DFT results

1. tetragonal K3V(O2)4 (I-42m, no. 121): HSE06 hybrid DFT computed electronic band gap 3.06 eV
2. rhombohedral rubidium magnesium chloride (Rb4MgCl6) (R-3c, no. 167): HSE06 hybrid DFT computed electronic band gap 6.24 eV